Computed values

We ran transition-state theory on rev-vdW-DF2//r2SCAN+rVV10 on the reaction SiHCl3(g) + H* → SiHCl2* + HCl(g) (exchange with a surface group; the two bonds swap partners) at a surface Ge atom on H-covered Ge(001)-2×1 (2.56 nm² cell) (remark: not checked against measurements) and found that its base-10 logarithm of the per-site rate (s⁻¹, per free site) of barrier crossing from the gas at 1 Torr and 300 °C is -9.6, its base-10 logarithm of the per-site rate (s⁻¹, per free site) of barrier crossing from the gas at 1 Torr and 400 °C is -7.8, its base-10 logarithm of the per-site rate (s⁻¹, per free site) of barrier crossing from the gas at 1 Torr and 500 °C is -6.5, its lg(k/s⁻¹), adsorbed state → TS, at 300 °C is -0.3, its lg(k/s⁻¹), adsorbed state → TS, at 400 °C is 1.7 and its lg(k/s⁻¹), adsorbed state → TS, at 500 °C is 3.2.

We ran transition-state theory on HSE06-D3(BJ)//r2SCAN+rVV10 with a CCSD(T) cluster correction on the etch step (*O)SiF3 + CF2(g) → SiF3-CF2-*O (CF2 inserting into the Si-O back bond; once the site has reacted with 2 HF) on amorphous SiO2 with 4.1 F per nm² (at a site with one Si that starts bonded to F at 1.56, F at 1.57, F at 1.57 and O at 1.60 Å, whose 1.60 Å bond breaks, 1.45 nm² cell) (remark: r2SCAN+rVV10 missed its lab check on barriers; one patch of a glass that a learned potential made; one site of one small amorphous model; the surface is metastable, as it has a lower form) and found that its log10 reaction rate (s⁻¹ per free site, from gas, 1 Torr, 25 °C) is -19.4, its log10 reaction rate (s⁻¹ per free site, from gas, 1 Torr, 250 °C) is -11.2, its log10 reaction rate (s⁻¹ per free site, from gas, 1 Torr, 600 °C) is -6.7, its log₁₀[k(25 °C)/s⁻¹] for reaction from the adsorbed complex is -12.7 and its log₁₀[k(250 °C)/s⁻¹] for reaction from the adsorbed complex is -3.4.

When the reaction N-H* + InCp → N-In* + CpH (first ligand exchange) on NH2/NH-terminated β-Si3N4(0001) (6.0 and 6.0 nm⁻², respectively) (1.50 nm² cell) is calculated with transition-state theory on r2SCAN+rVV10 (remark: this method missed its lab check on barriers; the products lie above the transition state), the log10 reaction rate (s⁻¹ per free site, from the gas, 1 Torr, 100 °C) is -7.8, the log10 reaction rate (s⁻¹ per free site, from the gas, 1 Torr, 200 °C) is -6.0, the log10 reaction rate (s⁻¹ per free site, from the gas, 1 Torr, 300 °C) is -4.7, the log10 reaction rate (s⁻¹ per free site, from the gas, 1 Torr, 400 °C) is -3.8, the log10(kf/s⁻¹) at 100 °C starting from the adsorbed pre-reaction complex is -2.0 and the log10(kf/s⁻¹) at 200 °C starting from the adsorbed pre-reaction complex is 0.9.

When the etch step (*C)3SiF + F(g) → (*C)2SiF2 + *C• (F• breaking the Si-C back bond, from the Si side) on F-saturated 4H-SiC(0001), where each top Si atom holds one F (0.98 nm² cell) is calculated with transition-state theory on HSE06-D3(BJ)//r2SCAN+rVV10 with a ωB97M-V cluster correction (remark: r2SCAN+rVV10 missed its lab check on barriers; on the hexagonally stacked one of this polytype's two terraces; semilocal DFT tends to lower or remove radicals' barriers), the log10 of the rate per empty site in s⁻¹ for gas-phase reactant at 1 Torr crossing the barrier at 25 °C is -9.0, the log10 of the rate per empty site in s⁻¹ for gas-phase reactant at 1 Torr crossing the barrier at 250 °C is -3.5 and the log10 of the rate per empty site in s⁻¹ for gas-phase reactant at 1 Torr crossing the barrier at 600 °C is -0.5.